DFT (PBEsol) gives PdNi5Ti2 (I4/mmm) a longitudinal speed of sound in a polycrystal of 6.404 km/s, a transverse speed of sound in a polycrystal of 3.504 km/s and an elastic Debye temperature of 510.0 K.